crystal; method; remark; Φm of the separated electrode [eV]; ideal work of separation with unrelaxed surfaces [J/m2]
AlLa on amorphous HfO2; r²SCAN; a learned potential made the glass; 2.65; 2.73
Hf3Pt on amorphous HfO2; r²SCAN; a learned potential made the glass; 3.51; 3.60